DFT results

restructured a-Si$_{3}$N$_{4}$ bearing F and NH, with 3.4 HF nm⁻² adsorbed, lateral cell area of 1.16 nm² by r2SCAN+rVV10 (remark: a rebuilt layer, which a real surface needn't reach; from a provisional projection; one patch of a glass that a learned potential made) => mean ICOHP of the intact N–Si back bonds before modification, for surface N bonded to 1 H of the added atoms -7.86 eV, ICOHP_avg,after of retained N–Si back bonds for surface N coordinated by 1 added H -8.34 eV
4H-SiC(000$\bar{1}$) with one H on each top C atom, after adsorbing 4.1 H per nm², lateral cell area of 0.98 nm² by r2SCAN+rVV10 (remark: a rebuilt layer, which a real surface needn't reach; from a provisional projection; on the hexagonally stacked one of this polytype's two terraces) => mean ICOHP of the intact C–Si back bonds before modification, for surface C bonded to 1 H of the added atoms -7.20 eV, ICOHP_avg,after of retained C–Si back bonds for surface C coordinated by 1 added H -7.37 eV